| Crystal | Space group | Theory | ΔE_mix vs. Pm Bi3GaS3Te3 and Pm Bi3GaS3Se3 [meV atom⁻¹] |
|---|---|---|---|
| Bi3GaS3Te2Se | Pm | rev-vdW-DF2 | 0.325 |